Simulation summary

orthorhombic LaRh(001) with a hexagonal La(0001) overlayer
functional: r2SCAN+rVV10
work of separation per unit area: 2.17 J m⁻²
shortest interatomic distance across the interface: 2.46 Å
contact potential difference Φ(La) − Φ(LaRh): 0.19 eV

crystalline Ta₃HfN₄ deposited on a-ZrO₂, with 7 interfacial O atoms per nm²
functional: r2SCAN meta-GGA
remark: a learned potential made the glass; this method failed its lab check
WF_eff: 4.599 eV

substitutional Sb on the Si site at the β-Si₃N₄/Si(111) interface, at a coverage of 1.95 × 10¹⁴ atoms cm⁻²
functional: HSE06 hybrid DFT
remark: a nearly equal site gives another shift; an idealized interface; this method failed its lab check
E(impurity at interface) − E(impurity in bulk Si): -0.49 eV
segregation energy from bulk β-Si₃N₄: -6.08 eV
ΔE(Si → β-Si₃N₄) for the dopant, bulk to bulk: 5.60 eV
electron potential energy step due to the dopant, Si₃N₄ side minus Si side: 0.00 eV

P42/mnm SnO2(110) on Fm-3m CdO(100)
functional: r2SCAN+rVV10
work of separation per unit area: 1.72 J m⁻²
shortest interatomic distance across the interface: 2.06 Å
interface dipole: 3.19 eV

Zr(0001) on TiO2(101) (rutile structure)
functional: r2SCAN+rVV10
equilibrium interfacial distance d0: 1.20 Å

CuZn(110) on top of Al-terminated Ti₂AlC(0001)
functional: r2SCAN+rVV10
interface separation energy: 2.66 J m⁻²
adhesion energy Wad (capped at twice the metal's surface energy): 2.66 J m⁻²
contact angle (CA): 50 degrees
equilibrium interfacial distance d0: 2.04 Å

cubic Co₂MnSi(110)/cubic La₂Hf₂O₇(110) interface
functional: r2SCAN+rVV10 with HSE06 band edges
remark: this method failed a lab check: a barrier's change between two metals on one substrate
φBn: 2.66 eV
φBp: 3.25 eV

Imma Zn2SnO4(101) [spinel (111)] on P63/mmc Sc2O2S(0001)
functional: r2SCAN+rVV10 with HSE06 band edges
valence band offset of Zn₂SnO₄ with respect to Sc₂O₂S: -1.40 eV
conduction band offset of Zn₂SnO₄ with respect to Sc₂O₂S: -1.83 eV

Pd deposited on AlN(0001)
functional: r2SCAN meta-GGA
areal energy density of the interface: 1.74 J m⁻²

fcc Ag(100) with a rock-salt HoAs(100) overlayer
functional: r2SCAN+rVV10
work of separation per unit area: 1.48 J m⁻²
shortest interatomic distance across the interface: 3.01 Å
contact potential difference Φ(HoAs) − Φ(Ag): -0.27 eV

WRh₃ deposited on 6H-SiC(000-1)
functional: r2SCAN with HSE06 band edges
remark: this method failed its lab check
φBn: 2.03 eV
φBp: 0.88 eV

bcc Cr(100)/cubic InSb(100) interface
functional: r2SCAN+rVV10 with HSE06 band edges
remark: this method failed a lab check: a barrier's change between two metals on one substrate
φBn: -0.29 eV
φBp: 0.38 eV

Si₀.₉₆₈₇₅Sn₀.₀₃₁₂₅/Si₀.₈₇₅Ge₀.₁₂₅ heterojunction on a (001) Si substrate
functional: HSE06 + spin-orbit coupling
conduction band offset of Si₀.₈₇₅Ge₀.₁₂₅ with respect to Si₀.₉₆₈₇₅Sn₀.₀₃₁₂₅: 0.044 eV
valence band offset of Si₀.₉₆₈₇₅Sn₀.₀₃₁₂₅ with respect to Si₀.₈₇₅Ge₀.₁₂₅: 0.007 eV
calculated band gap Eg of Si₀.₉₆₈₇₅Sn₀.₀₃₁₂₅: 0.971 eV
calculated band gap Eg of Si₀.₈₇₅Ge₀.₁₂₅: 1.022 eV

tetragonal PbTiO₃(100) with a hexagonal NbAu₂(11-20) overlayer
functional: r2SCAN+rVV10
remark: this method failed a lab check: work of separation
work of separation per unit area: 1.75 J m⁻²

rhombohedral LaCuO₂(01-12) with a tetragonal TiAl₃(101) overlayer
functional: r2SCAN+rVV10
shortest interatomic distance across the interface: 1.82 Å
interface dipole: 1.82 eV

hexagonal BN(0001) with a trigonal BiPO₄(0001) overlayer
functional: r2SCAN+rVV10
work of separation per unit area: 0.27 J m⁻²
shortest interatomic distance across the interface: 2.72 Å
interface dipole: 0.17 eV

Sr(111) on top of LaScO₃(001)
functional: r2SCAN+rVV10
remark: this method failed a lab check: a work of adhesion's change between two substrates
contact angle (CA): 0 degrees

In₀.₄₃₇₅Al₀.₅₆₂₅As₀.₂₅Sb₀.₇₅/In₀.₀₆₂₅Al₀.₉₃₇₅Sb heterojunction on a (001) GaSb substrate
functional: HSE06 + spin-orbit coupling
conduction band offset of In₀.₀₆₂₅Al₀.₉₃₇₅Sb with respect to In₀.₄₃₇₅Al₀.₅₆₂₅As₀.₂₅Sb₀.₇₅: 0.240 eV
valence band offset of In₀.₄₃₇₅Al₀.₅₆₂₅As₀.₂₅Sb₀.₇₅ with respect to In₀.₀₆₂₅Al₀.₉₃₇₅Sb: 0.081 eV
calculated band gap Eg of In₀.₄₃₇₅Al₀.₅₆₂₅As₀.₂₅Sb₀.₇₅: 1.081 eV
calculated band gap Eg of In₀.₀₆₂₅Al₀.₉₃₇₅Sb: 1.402 eV

crystalline Ti₃ScC₄ deposited on a-ZrO₂, with 2 interfacial O atoms per nm²
functional: r2SCAN meta-GGA
remark: a learned potential made the glass
Φm of the separated electrode: 4.485 eV
work of adhesion Wad for rigid separation: 4.437 J m⁻²

Pd(110)/MoSi₂N₄ monolayer
functional: r2SCAN+rVV10
work of adhesion W_adh for rigid separation: 0.748 J m⁻²
monolayer–substrate separation: 2.352 Å
contact work function: 4.912 eV
change in vacuum level upon adsorption of the 2D material: -0.971 eV

trigonal Ge₂Sb₂Te₅(0001) with an orthorhombic SiS₂(100) overlayer
functional: r2SCAN+rVV10
work of separation per unit area: 0.14 J m⁻²
shortest interatomic distance across the interface: 3.75 Å
interface dipole: -0.06 eV

MgCu₂ deposited on CdZnTe₂(001)
functional: r2SCAN meta-GGA
areal energy density of the interface: 0.37 J m⁻²

Im-3m Na(100) on Fd-3m SrPd2(100)
functional: r2SCAN+rVV10
work of separation per unit area: 1.27 J m⁻²
shortest interatomic distance across the interface: 2.76 Å
contact potential difference Φ(Na) − Φ(SrPd₂): -1.20 eV

Pm-3n Nb3Au(110) on R-3 ZnPtF6(01-12)
functional: r2SCAN+rVV10
shortest interatomic distance across the interface: 2.05 Å
interface dipole: -2.69 eV